Simulation summary

Formula	Space group	Case	Method	Result
SnGeO4	Cmmm, No. 65	Sn_{Ge}^×, 24-atom cell	B3LYP	calculated width of the largest electronic gap close to EF 3.528 eV; calculated E_gap (HOMO-LUMO) 3.528 eV
KTiS2(11-20) slab	R-3m, No. 166	7.3 Å film	GGA-PBEsol	WF 3.0 eV